Calculated properties

Q: What does transition-state theory on r2SCAN+rVV10 give for bis(1-dimethylamino-2-propoxo)copper adsorbed on methylated amorphous SiO2 (a model of SiOCH), with 2.8 Si-CH3 and 1.4 OH per nm² (1.45 nm² cell) (remark: not checked against measurements; one patch of a glass that a learned potential made; the slab may have a lower form)?
A: The activation energy of non-dissociative desorption at 250 °C (Arrhenius) is 1.30 eV, the lg(A/s⁻¹) for desorption of the undissociated molecule, T = 250 °C is 19.1, the 150 °C rate constant for desorption as the intact molecule, as log10(k/s⁻¹) is 3.6, the 250 °C rate constant for desorption as the intact molecule, as log10(k/s⁻¹) is 6.6, the 350 °C rate constant for desorption as the intact molecule, as log10(k/s⁻¹) is 8.6 and the 450 °C rate constant for desorption as the intact molecule, as log10(k/s⁻¹) is 10.0.